Aurivillius-phase SrBi2Ta2O9 (Cmc21, orthorhombic)
functional: r2SCAN with the gap of HSE06, with independent particles
maximum principal index of refraction at λ = 633 nm: 2.25